Compound  Case  Theory  Remark  Result
ferroelectric orthorhombic hafnia  oxygen divacancy (VO–VO), charge +1, spin 1/2, on the O site with 3 Hf at a mean 2.10 Å and the O site with 4 Hf at a mean 2.18 Å, about C1 symmetry, nucleus: O with 3 Hf at 2.05 to 2.16 Å, 2.11 Å from the atom with the most spin  HSE06  the electron may be partly the host's own  net p spin on the atom (in its PAW sphere) 0.013 electrons
F-loss channel forming CF2SH⁻ in DEA to gaseous CF3SH  parent molecule: trifluoromethanethiol  CCSD(T)//ωB97X-D3(BJ)  not checked against measurements  thermochemical threshold energy at 0 K 3.65 eV
amorphous In-Ga-Zn oxide (In:Ga:Zn = 2:3:1)  In atom (bonded to 6 O; 3.92 Å from the defect) at an O vacancy (charge 0; the missing O was bonded to 1 In, 1 Ga and 1 Zn; nearest metals Ga at 1.4 Å, Zn at 2.0 Å, In at 2.0 Å, In at 3.3 Å and Zn at 3.4 Å)  r2SCAN  not checked against measurements; a learned potential made the glass; with the core hole its sign may differ  initial-state In 1s binding-energy shift (relative to its element's mean in the defect-free film) -0.29 eV; initial-state In 1s binding-energy shift (relative to the same atom without the defect) 0.40 eV
dissociation of adsorbed Ti(NH)Br2 into adsorbed Ti(NH)Br and Br on the N/Ti-terminated TiN(100) surface  -  rev-vdW-DF2  this method missed its lab check  activation barrier from the adsorbed reactant 1.04 eV
gas-phase dissociative electron attachment e⁻ + Mg(NH2)(NEtMe) → Mg(NH2) + NEtMe⁻  -  CCSD(T)//ωB97X-D3(BJ)  not checked against measurements  thermochemical threshold energy at 0 K 2.44 eV
polar HfO2 (Pca2_1, No. 29) with 12.5% overall cation-site Al occupancy built up by successively filling adjacent cation layers parallel to the bc plane and 3.12% of the O positions left empty to compensate  Hf28Al4O62 supercell, cell shape and volume relaxed to zero stress  HSE06 on r2SCAN+rVV10 geometries  not checked against measurements  calculated band gap (counting any defect levels) 5.84 eV
AlH3I adsorbate on γ-phase TiAl(110) with Al termination  -  r2SCAN+rVV10//rev-vdW-DF2  the same calculation in rev-vdW-DF2 missed its lab check; a bond is so stretched that an adsorbate may be little more than its pieces; the slab's lower magnetic state isn't used  formation energy (against Al(s), HI(g) and H2(g)) -2.80 eV
amorphous In-Ga-Zn-O (In:Ga:Zn = 2:1:2)  Zn atom (bonded to 4 O; 3.24 Å from the defect) at interstitial H (charge -1; as a hydroxyl; nearest metals Zn at 2.6 Å, In at 2.7 Å, In at 2.7 Å, Zn at 2.9 Å and In at 2.9 Å)  HSE06 on r2SCAN geometries  such values missed their lab check; a learned potential made the glass; it may ionize in a larger cell; metals trap two of the electrons, and in HSE06 such forms are almost never as stable as charge +1  quadrupole coupling C_Q of ⁶⁷Zn 19.1 MHz